gas-phase abstraction Si(CH3)3(N(CH3)2) + O → Si(CH2)(CH3)2(N(CH3)2) + OH; ωB97X-D3(BJ); change in entropy from reactants to products at 298 K and 1 bar: 30.2 J/(mol K); zero-point energy correction to the reaction enthalpy: -13.6 kJ mol⁻¹
gas-phase protolysis Ir(EtCp)(CO)2 + N2H4 → Ir(NH2NH)(CO)2 + EtCpH, EtCpH: 1-ethylcyclopentadiene; ωB97X-D3(BJ); change in entropy from reactants to products at 298 K and 1 bar: 16.6 J/(mol K); zero-point energy correction to the reaction enthalpy: -1.1 kJ mol⁻¹
reaction of WH3Cl3 with H2 to form WH4Cl2 and HCl in the gas phase; ωB97X-D3(BJ); change in entropy from reactants to products at 298 K and 1 bar: 35.8 J/(mol K); zero-point energy correction to the reaction enthalpy: 6.4 kJ mol⁻¹
reaction of B(CH3)2(OCH3) with CH3OH to form B(CH3)(OCH3)2 and CH4 in the gas phase; ωB97X-D3(BJ); change in entropy from reactants to products at 298 K and 1 bar: -30.8 J/(mol K); zero-point energy correction to the reaction enthalpy: 0.3 kJ mol⁻¹